| Formula | Space group | Case | Functional | Remark | Enthalpy of formation [eV atom⁻¹] | experimental value |
|---|---|---|---|---|---|---|
| C<sub>6</sub>H<sub>8</sub>As<sub>2</sub>O<sub>4</sub> | P2<sub>1</sub>/c | - | DFT (LDA) | doubtful: it includes the strain energy of another functional's geometry | -0.36 | - |
| In3Ga5N5As3 | Pmm2 | - | DFT-r2SCAN | - | -0.18 | - |
| UZr<sub>2</sub>O<sub>6</sub> | C2/m | - | OFR2 | doubtful: it includes the strain energy of another functional's geometry | -3.42 | - |
| ZnSiPAs | Cc | - | DFT-HSE06 | - | -0.33 | - |
| In<sub>2</sub>Si | Fm-3m | - | DFT-PBEsol | - | 0.22 | - |
| C6H6IAs | P21/m | - | SCAN | doubtful: it includes the strain energy of another functional's geometry | 0.05 | - |
| Ba6Ni5S15 | R32 | - | DFT-r2SCAN | - | -1.22 | - |
| CsKPdSe<sub>2</sub> | Imm2 | - | MACE-MPA-0 (machine-learned potential) | - | -0.89 | - |
| GdPd2In3 | P6/mmm | - | DFT-HSE06 | - | -0.69 | - |
| U<sub>2</sub>Nb | I4/mmm | - | DFT-r2SCAN | - | 0.15 | - |
| Nb<sub>2</sub>Os<sub>3</sub>Sn<sub>2</sub> | R3m | - | AM05 | - | -0.08 | - |
| LaTlS<sub>2</sub> | R-3m | - | DFT (LDA) | - | -1.55 | - |
| YAl<sub>5</sub>B<sub>2</sub>N<sub>8</sub> | P3m1 | - | DFT-r2SCAN | - | -1.20 | - |
| Mg<sub>3</sub>Y<sub>4</sub>Sn | R-3m | - | WC | doubtful: it includes the strain energy of another functional's geometry | -0.31 | - |
| Ti<sub>2</sub>Si<sub>2</sub>WC<sub>5</sub> | P3m1 | - | DFT-r2SCAN | - | -0.04 | - |
| Sn<sub>2</sub>Mg<sub>3</sub>S<sub>4</sub>Se | R3m | - | DFT-PBEsol | - | -0.87 | - |
| Sc<sub>4</sub>CoRh<sub>5</sub>Sn<sub>4</sub> | Pm | - | DFT-HSE06 | doubtful: it includes the strain energy of another functional's geometry | -0.98 | - |
| MgCd2Te3 | C222 | C222 order with 13% unlike pairs | PET-MAD-S 1.6 (machine-learned potential) | - | -0.65 | - |
| Pb<sub>3</sub>Sn<sub>3</sub>S<sub>4</sub>Se<sub>2</sub> | P3m1 | - | MS0 | doubtful: it includes the strain energy of another functional's geometry | -0.42 | - |
| SmMn<sub>2</sub>Ga<sub>2</sub> | I4/mmm | - | DFT-PBEsol | not the ground state | -0.12 | - |
| GaB<sub>4</sub>As<sub>3</sub>P<sub>2</sub> | R3m | - | DFT-HSE06 | doubtful: it includes the strain energy of another functional's geometry | -0.13 | - |
| Y2Co8SiGe | Immm | - | DFT-r2SCAN | - | -0.27 | - |
| Pt<sub>2</sub>GaS<sub>3</sub> | Cm | - | DFT-r2SCAN | - | -0.43 | - |
| LaAu<sub>2</sub>InO<sub>4</sub> | C2/m | - | WC | doubtful: it includes the strain energy of another functional's geometry | -1.53 | - |
| Cd<sub>4</sub>Hg<sub>2</sub>S<sub>5</sub>Se | P3m1 | - | PET-OMat-S (machine-learned potential) | - | -0.48 | - |
| Ge<sub>2</sub>Sb<sub>2</sub>Se<sub>5</sub> | P-3m1 | ordered, space group P-3m1, 43% unlike pairs | MACE-MPA-0 (machine-learned potential) | doubtful: it includes the strain energy of another functional's geometry | -0.22 | - |
| La<sub>2</sub>Ni<sub>4</sub>AlSi<sub>3</sub> | P-4m2 | - | vdW-DF-cx | - | -0.75 | - |
| C<sub>6</sub>H<sub>9</sub>BF<sub>3</sub>NO | P2<sub>1</sub>/c | - | vdW-DF-C09 | - | -0.76 | - |
| CdInPS | R3m | - | DFT-PBEsol | - | -0.40 | - |
| AgAlSnSe<sub>4</sub> | I-4 | - | SCAN+rVV10 | doubtful: it includes the strain energy of another functional's geometry | -0.53 | - |
| PuS | P6<sub>3</sub>/mmc | initial structure: wurtzite | DFT-r2SCAN | - | -1.90 | PuS (Fm-3m): formation enthalpy -105 kcal/mol (298 K) |
| PbHgSSe | Cm | - | MACE-MPA-0 (machine-learned potential) | - | -0.30 | - |